DFT results

| compound | system | theory | remark | result |
|---|---|---|---|---|
| a 3-atom Ni cluster on Si(111), with one H on each top Si atom | lowest form found, including any reaction with the surface | rev-vdW-DF2 | the same calculation in r2SCAN+rVV10 missed its lab check; an atom lies within the surface; includes the cost of raising sunken adatoms to the surface; it reacts with the surface, and a lower structure may well be missing | energy gain per atom on clustering of isolated adatoms (positive if clustering is favourable) 0.06 eV |
| 4-atom Ir nucleus on low-cristobalite SiO2(101) covered with 4.9 Si-CH3 moieties per nm² | lowest form found, unreacted with the surface | HSE06+D3(BJ)//r2SCAN+rVV10 | the same calculation in r2SCAN+rVV10 missed its lab check; rests on an intact structure that is metastable against reacting with the surface | energy gain per atom on clustering of isolated adatoms (positive if clustering is favourable) 2.74 eV; energy released per atom on forming the adsorbed cluster from free gas-phase atoms (positive if exothermic) 3.31 eV; binding energy relative to separate adsorbed clusters of 2 and 2 atoms (positive if bound) 3.99 eV |